Compound  System  Functional  Remark  Result
adsorbed H atom on Si-precovered Rh(111), Si precoverage 9.9 × 10¹⁴ cm⁻²  1.01 nm² cell  optB88-vdW//rev-vdW-DF2  the same calculation in rev-vdW-DF2 missed its lab check on clean surfaces  formation energy referenced to gas-phase H₂ -0.46 eV; change in E_ads with respect to the pristine surface (positive = less strongly bound) 0.00 eV
interstitial hydrogen near the interface of SiO₂ with Si₀.₇₅Ge₀.₂₅(001) pseudomorphically strained to Si  5.4 Å into the amorphous SiO2 from interface 1, bonded to 1 O at charge +1, bonded to 1 Si at charge -1, Fermi level at the VBM of Si0.75Ge0.25, against H2 molecules  HSE06  one site in one model; its depth differs with its charge; not checked against measurements  defect formation energy in charge state -1 2.51 eV